{"compound": "silver chromium diselenide (AgCrSe2)", "space_group": "R3m", "system": "(11-20) surface plane, 7.5 Å film", "method": "DFT (PBE)", "net magnetic moment [μB/atom]": 0.75}